Formula & Space group & System & Theory & Work function [eV] \\
\hline
La$_4$N$_2$Ni & Cmcm, #63 & (012) slab & DFT (r2SCAN) & 2.94 \\